Hf2Zr3VN6 in C2 / r2SCAN meta-GGA / smallest first-neighbour distance of hafnium 2.203 angstrom / longest center-to-vertex distance in the Hf coordination polyhedron 2.246 angstrom
monoclinic HfTi3O8 in Pm / DFT (PBEsol) / smallest first-neighbour distance of hafnium 1.918 angstrom / longest center-to-vertex distance in the Hf coordination polyhedron 2.107 angstrom
monoclinic Hf4PtSi3 in Pm / DFT (PBE) / smallest first-neighbour distance of hafnium 2.715 angstrom / longest center-to-vertex distance in the Hf coordination polyhedron 2.971 angstrom
monoclinic HfWO4 in Pc / DFT (PBE) / smallest first-neighbour distance of hafnium 2.055 angstrom / longest center-to-vertex distance in the Hf coordination polyhedron 2.186 angstrom
monoclinic Hf3Zr2TiN6 in C2/m / r2SCAN meta-GGA / smallest first-neighbour distance of hafnium 2.191 angstrom / longest center-to-vertex distance in the Hf coordination polyhedron 2.300 angstrom
monoclinic HfSe2 (hafnium(IV) selenide) in P2_1/c / DFT (PBE) / smallest first-neighbour distance of hafnium 2.619 angstrom / longest center-to-vertex distance in the Hf coordination polyhedron 2.818 angstrom
Hf4AgZnAl6 in C2/m / DFT (PBEsol) / smallest first-neighbour distance of hafnium 3.034 angstrom / longest center-to-vertex distance in the Hf coordination polyhedron 3.294 angstrom
monoclinic Hf2TiN3 in C2/m / DFT (PBE) / smallest first-neighbour distance of hafnium 2.197 angstrom / longest center-to-vertex distance in the Hf coordination polyhedron 2.296 angstrom